DFT results

Ga2Al3PAs4 (space group R3m), neutral As-site vacancy (site 4 of 4), 70-site supercell by GW (G0W0@r2SCAN) -> calculated width of the largest electronic gap close to E_F 0.857 eV, calculated gap between the highest occupied and lowest unoccupied levels 0.642 eV